Computed values

* Ga4Al2AsSb5 (C2, No. 5), biaxially strained by -0.5% in the (001) plane: r²SCAN (remark: doubtful) me* 0.16 mₑ
* PbB2Se4 (I422, No. 97): WC me* 0.30 mₑ
* RbSeO2F (P2_1/m, No. 11): mBJ (remark: doubtful) me* 1.34 mₑ
* trigonal Ge2Bi2Te5, biaxially strained by -1.6% in the (0001) plane: r²SCAN+rVV10 me* 0.17 mₑ
* CH3N3O2S (P-1, No. 2): r²SCAN+D3(BJ)-ATM me* 4.67 mₑ
* C9H5N (P-1, No. 2), biaxially strained by -1.5% in the (001) plane: r²SCAN+D3(BJ) me* 1.26 mₑ
* SrGaTaO5 (C2/c, No. 15): vdW-DF-cx me* 0.61 mₑ
* AuAlO2 (Pna2_1, No. 33), in the AgAlO2 lattice: r²SCAN me* 0.73 mₑ